DFT results

formula, symmetry, theory, density of states within about 0.2 eV of the Fermi level [states/eV per atom], mean Fermi velocity [10⁵ m/s], spin polarisation near the Fermi level [%], largest spin moment on one atom [μB]
Co3Rh, P-6m2, MVS, 0.794, 3.838, -63.21, 1.957